Calculated properties

* Ni (space group Fm-3m), in shear on (110) along [1-10], other stresses relaxed: PBEsol d(Ni–Ni) (most elongated Ni–Ni bond, shear strain γ = 17.5%) 2.593 Å, d(Ni–Ni) (most elongated Ni–Ni bond, shear strain γ = 19.2%) 2.610 Å, d(Ni–Ni) (most elongated Ni–Ni bond, shear strain γ = 21%) 2.628 Å
* amorphous HfO2 film surface with an areal OH density of 6.7/nm², reaction C3H7O* + H* → iPrOH at a full inhibitor layer of isopropanol (bound by iPrOH + OH* → C3H7O* + H2O; 5.0 per nm²), 1.19 nm² cell: r2SCAN+rVV10 (remark: one patch of a glass that a learned potential made) net Bader charge of the reacting Hf atom at the TS 2.71 e, net Bader charge of the reacting H atom at the TS 0.61 e
* amorphous SiO2 with 4.1 OH per nm², etch step (*O)SiF3 + HCOOH(g) → *OH + SiF3(OCHO)(g) (HCOOH breaking the last Si-O back bond; once the site has reacted with 2 HF), at the Si that starts bonded to F at 1.56, F at 1.57, F at 1.57 and O at 1.60 Å, whose 1.60 Å bond breaks, 1.45 nm² cell: HSE06-D3(BJ)//r2SCAN+rVV10 (remark: r2SCAN+rVV10 missed its lab check on barriers; a higher saddle may lie on the way; one patch of a glass that a learned potential made; one site of one small amorphous model; the saddle covers only a later part of the step; the surface is metastable, as it has a lower form) activation energy from the adsorbed state 0.96 eV, relative TS energy (separated reactants = 0) 0.39 eV
* Si dangling bond (backed by two Si and one O) with As in place of the Si near the interface of HfO2/SiO2 on Si(001), 0.6 Å into the Si from interface 1, the upper (001) face of Si against SiO2: HISS (remark: one site in one model; shallow levels aren't counted) stable charge state throughout the Si band gap 0.00 e
* gaseous OsOCl4, name: tetrachlorooxoosmium: PBE0-D3(BJ)//ωB97X-D3(BJ) (remark: not checked against measurements) vertical ionization potential 10.15 eV, ionization energy (adiabatic) 10.07 eV, vertical EA 3.25 eV, adiabatic electron affinity (AEA) 3.78 eV, anion VDE 4.16 eV
* the gas-phase reaction Ta(N(CH3)2)5 → TaH(N(CH3)2)4 + CH3NCH2: transition-state theory on r2SCAN-D4//PBE0-D3(BJ) with Lindemann falloff (remark: the same calculation in ωB97M-V missed its lab check on main-group rates; the saddle lies below the separated products) log10 of the first-order rate constant in s⁻¹ at 300 °C under 100 Pa of N2 -1.2
* amorphous In-Ga-Zn oxide (In:Ga:Zn = 10:1:1), hydroxyl's O at interstitial H (charge +1): r2SCAN with half a core hole (remark: such values missed their lab check; a learned potential made the glass; some sites aren't minima in HSE06; some sites include a lasting rearrangement of the glass) spectral centroid E_c of the O K-edge absorption over 528–548 eV at 1 eV broadening, calibrated using the measured ZnO peak and averaged over the 4 sites with 2 In + 1 Zn coordination 539.83 eV, centre of gravity of the oxygen K-edge absorption spectrum over 528–548 eV, with 1 eV broadening and calibration to the measured peak of ZnO, averaged across the 7 sites with 3 In as bonded neighbours 539.81 eV, ΔE_onset at the O K absorption edge (same atom, with defect minus without), mean over 15 sites 2.22 eV, defect-induced shift of the O K-edge XAS onset for the same atom (lowest of 15 sites) 1.17 eV, O K-edge absorption onset shift relative to the same atom without the defect, maximum over 15 sites 2.59 eV, 1σ(ΔE_onset) for O K-edge absorption over 15 sites 0.38 eV
* amorphous TiO2 with 4.1 OH per nm², reaction O-H* + MoF6 → O-MoF5* + HF (with that O pulled off the surface in the product's settled form), 1.46 nm² cell, gas at 10 Pa: transition-state theory on rev-vdW-DF2//r2SCAN+rVV10 (remark: this method missed its lab check on sticking probabilities; a higher saddle may lie on the way; an unconfirmed saddle; one patch of a glass that a learned potential made; with estimated vibrations) Arrhenius parameter E_a for the rate constant from the adsorbed state at 250 °C 0.52 eV, log10(k/s⁻¹) from the adsorbed state at 250 °C 9.1, decadic logarithm of the reverse reaction rate constant, k in s⁻¹, at 250 °C 11.2, decadic logarithm of the reaction probability per incident molecule at 250 °C -4.3
* gas-phase dissociation RuCpCl(CO)2⁺ → RuCpCl(CO) + CO⁺: ωB97M-V//ωB97X-D3(BJ) (remark: not checked against measurements) energy change on dissociation at 0 K 7.73 eV
* Cl/Si(100)-(2×1) (1 Cl per dimer atom, then Cl → F at 3.4 nm⁻²), recoil ejection of SiF from the surface, kick along the outward normal to the group SiF as a whole, which has 3 Si-Si bonds to the surface and whose Si lies 1.93 Å below the highest atom, 1.18 nm² cell at 0 K, one trajectory after a recoil of 8.091 eV: r2SCAN molecular dynamics increase in potential energy at t = 112.05 fs 6.41 eV, increase in potential energy at t = 141.48 fs 6.61 eV
* amorphous phase of Si4O5N2, one Ar atom, at one cell's bottleneck, in a ring of 6 Si, 3 N and 3 O atoms, centred 2.01 Å from the nearest atom of the undisturbed glass, closest contact Ar to O 2.62 Å, at the transition state: r2SCAN+rVV10 (remark: a learned potential made the glass) highest harmonic frequency of the guest (host atoms fixed) 260 cm-1, 2nd highest harmonic frequency from the guest-only partial Hessian 230 cm-1
* interstitial oxygen in amorphous InGaZnO4, at a site where it rests at charge 0 as a peroxide ion, with O bonded to Ga at 1.91 Å, In at 2.13 Å, and O bonded to In at 2.19 Å, In at 2.33 Å: r2SCAN (remark: a learned potential made the glass; not checked against measurements, and a related check on crystals missed; a single hole may be bound too weakly; one site in one model; includes a lasting rearrangement of the glass) double acceptor level (-2/-1) below E_c 0.90 eV, double acceptor level (-2/-1) above E_v 0.55 eV